First-principles data

| compound | space group | method | formation energy from the elements [eV/atom] | experiment |
|---|---|---|---|---|
| Zr3TaN4 (zirconium tantalum nitride) | Pm-3m, #221 | r2SCAN | -1.7 | - |
| AgTaSb2S6 | P21/c, #14 | r²SCAN+rVV10 | -0.5 | - |
| InWN3 (indium tungsten nitride) | P21, #4 | r2SCAN | -0.2 | - |
| intermetallic Ti3Nb2Mn5 | P4/mmm, #123 | r2SCAN | -0.1 | - |
| SrFe2O5 (strontium iron oxide) | Pm, #6 | r²SCAN+U | -1.8 | - |
| troilite (ferrous sulfide) | - | r2SCAN | -0.5 | formation enthalpy -100 kJ/mol (α, 298 K) |
| BaY3Si2 (barium yttrium silicide) | P21/m, #11 | r2SCAN | -0.5 | - |
| BiInO3 | Cmc21 | r2SCAN | -1.5 | - |
| GeReSi17N30H11 | P1, #1 | r2SCAN | -0.9 | - |
| Mg2P2O6·10H2O | P-1, #2 | r²SCAN+rVV10 | -1.5 | - |
| intermetallic Cu3InAlBi3 | P3m1, #156 | r²SCAN+rVV10 | 0.2 | - |
| CsFeO2 | I-42d | HSE06 | -1.7 | - |